{"formula": "KYSeTe", "sg": "No. 160", "xc": "DFT (PBEsol)", "formation energy [eV/atom]": -1.6}
{"formula": "TiZrV2N4", "sg": "No. 156", "xc": "PET-OMat-S (machine-learned potential)", "formation energy [eV/atom]": -1.3}